crystal  symmetry  system  theory  remark  result
beta-BaV$_2$P$_4$O$_{14}$  -  Cd$_{\mathrm{V}}$, substitution level 1/4  HSE12s  -  calculated energy gap between occupied and unoccupied states 1.913 eV; total magnetic moment per cell 5 μ_B; largest atomic spin magnetic moment 1.646 μ_B
barium iron niobate  #225  N$_{\mathrm{O}}$, substitution level 1/24  r²SCAN+rVV10  not the ground state  calculated energy gap between occupied and unoccupied states 0.194 eV